Computed values

an O vacancy holding one H in amorphous InGaZnO4 of low density (5.24 g/cm³), charge +1, with H bonded to In at 1.80 Å, In at 2.22 Å, and 2.63 Å from the nearest O; r2SCAN (remark: a learned potential made the glass; this method's wavenumbers just missed their lab check); frequency of the highest harmonic H mode 1511 cm-1; net atomic charge of H from Bader analysis -0.46 e